Compound  System  Method  Remark  Activation energy (Ea) relative to the adsorbed reactant state [eV]
the reaction CH3CH(CH3)OH* → CH3CH(CH3)O* + H* on Ru(0001) precovered with 1.9 chd per nm²  1.59 nm² cell, chd: 1,3-cyclohexadiene  r²SCAN+rVV10//rev-vdW-DF2  the same calculation in rev-vdW-DF2 missed its lab check on clean surfaces' barriers  0.33
reaction Rh(acac)(cod)* → Rh(cod)* + acac* on Rh(111) precovered with 4.5 C2H5 per nm²  1.57 nm² cell, acac: acetylacetonate, cod: 1,5-cyclooctadiene  RPBE//rev-vdW-DF2  the barrier may be too high, as the path starts above the reactants' lowest state; the reactant is unbound in this method, so this means little  4.11